First-principles data

When trigonal SnSiGe₂ [P3m1] (uniaxially strained by +3% along [1-100]) is calculated with r2SCAN meta-GGA, the frequency of the lowest Γ-point optical mode (negative values denote imaginary frequencies) is 35.75 1/cm.
When rhombohedral FeCN₂ [R-3m] (same cell size and shape as MnCN₂) is calculated with PBEsol+DMFT, the theoretical E_gap is 2.52 eV.
When Cs2CaI4 [I4/mmm] is calculated with DD-r2SCANH, the theoretical E_g^dir is 6.439 eV.
We ran DFT (PBEsol) on tetragonal K₂ZrBr₅I [I4mm] (remark: doubtful) and found that its effective mass of electrons is 1.29 m0.
We ran DFT (PBEsol) on CdZn7Se2Te6 [Pmm2] (-0.8% biaxial strain in the (010) plane) and found that its atomic volume is 26.9 Å^3/atom.
When hexagonal Mo₂Co₃Ag [P-6m2] (same cell size and shape as Mo₂Co₃Ni) is calculated with DFT (PBEsol) (remark: doubtful: the cells may be in different spin or electronic states, so their differences needn't come from the stated change), the spin polarization ratio near the Fermi energy is -4.44 % and the largest atomic spin magnetic moment is 0.419 μB.
We ran r2SCAN meta-GGA on orthorhombic Hg₄S₃Te [Pmn2₁] and found that its maximum zone-centre vibrational frequency of the computational cell is 265.4 1/cm.
We ran HSE06 hybrid DFT on triclinic In₄SiGe₃O₁₄ [P1] and found that its atomic volume is 12.6 Å^3/atom.
We ran HSE06 hybrid DFT on V2Mo [Fmmm] and found that its density of electronic states g(E) within roughly 0.2 eV on either side of the Fermi level is 0.828 states/eV per atom and its avg. Fermi velocity v_F is 5.524 10⁵ m/s.
We ran PBEsol0 on rhombohedral Sc₄InAl₂N₇ [R3m] and found that its theoretical E_g^dir is 3.503 eV.
When Al2B2N2SbAs [Cm] is calculated with PET-OMat-S (machine-learned potential), the atomic volume is 13.7 Å^3/atom.
We ran DFT (PBEsol) on tetragonal Ba₃In₂O₆ [I4/mmm] (-1% (110) biaxial strain) and found that its frequency of the lowest Γ-point optical mode (negative values denote imaginary frequencies) is 54.96 1/cm, its ε_∞ (isotropic average) is 4.803 and its n_avg (long-wavelength limit, mean over directions) is 2.192.